Calculated properties

## monoclinic NiP2 (space group C2/c), +3% biaxial strain in the (010) plane, other dimensions held
GAM results
theoretical band-gap energy: 0.59 eV
measured: unstrained NiP2 (monoclinic, C2/c): band gap = 0.5 eV (polycrystal, thermal gap, extrapolated to 0 K, resistivity versus temperature)

## TiHf3C2N2 (space group No. 123)
DFT-LDA results
volume: 11.1 Å3/atom

## HfBa6O8 (space group No. 225), at 1 GPa
r²SCAN results
lattice constant a: 10.72 Å
mass per unit volume: 6.097 g/cm^3
nearest-neighbor distance averaged over all atoms: 2.428 Å
minimum distance from Ba to its nearest neighbors: 2.680 Å
longest Ba–X distance (X = first-shell neighbor): 2.733 Å
volume change: -1.179 %

## YNiO3 (space group R-3c), on the lattice of LaNiO3
HSE results
density of states within about 0.2 eV of the Fermi energy: 0.095 states/eV per atom
electron spin polarization in an energy window around EF: 100 %
highest spin magnetic moment among all atomic sites: 1.185 μ_B
measured: unstrained YNiO3 (monoclinic perovskite, P21/c): ordered moment = 1.4 μB (for Ni, Ni2+ site of charge-disproportionated structure)

## Ba4PdPt3Te4 (space group C2)
SevenNet-l3i5 (machine-learned potential) results
ΔEf: -1.18 eV atom⁻¹

## CdAuCs2I (space group No. 129), at 6 GPa
r²SCAN results
remark: without LO-TO splitting
maximum zone-center phonon frequency (no LO-TO splitting): 131 cm^-1

## Mn3Ir3CrV (space group No. 187), -2% uniaxial strain along [11-20]
SevenNet-l3i5 (machine-learned potential) results
remark: without LO-TO splitting
maximum zone-center phonon frequency (no LO-TO splitting): 312 cm^-1

## Fe3GaGe2 (space group Cmmm)
HSE results
magnetic moment: 1.26 μB per atom

## YScPdPt (space group Amm2), on the lattice of YScPdCu
GGA-PBEsol results
density of states within about 0.2 eV of the Fermi energy: 0.706 states/eV per atom
mean Fermi speed: 4.063 10⁵ m/s
Drude plasma energy ħω_p averaged over directions: 4.309 eV
⟨ρλ⟩ (orientational average): 12.48 10⁻¹⁶ Ω m²

## Cu2InBTe3Se (space group P1)
GGA-PBEsol results
polycrystalline longitudinal sound velocity: 4.056 km s⁻¹
shear sound speed (polycrystalline): 2.124 km s⁻¹
θD from the mean sound velocity: 245.7 K

## MoW2Ta2 (space group No. 107), +1% uniaxial strain along [100]
GGA-PBEsol results
remark: without LO-TO splitting
maximum zone-center phonon frequency (no LO-TO splitting): 246 cm^-1

## In3NiAg (space group No. 156)
PET-OMat-S (machine-learned potential) results
polycrystalline shear modulus in the Voigt-Reuss-Hill approximation: 25.86 GPa
modulus of elasticity (Hill average): 68.87 GPa
elastic constant C11: 95.15 GPa
elastic constant C12: 56.33 GPa
elastic constant C13: 45.40 GPa
elastic constant C33: 131.9 GPa